[HSE06 hybrid DFT] Ag2SiTeO6 (No. 146): electron band mass = 0.33 m₀
[r²SCAN+rVV10] SnBr2 (No. 12), at 6 GPa: lowest zone-centre optic mode frequency (negative when imaginary) = 38.42 cm⁻¹
[HSE06 hybrid DFT] AuMnO2 (C2/m) (remark: not the ground state; without LO-TO splitting): maximum zone-center phonon frequency (no LO-TO splitting) = 678 cm⁻¹
[HSE06+D3(BJ)] Ga2SeS (No. 160), +1% biaxial strain in the (0001) plane: calculated minimum direct band gap = 1.997 eV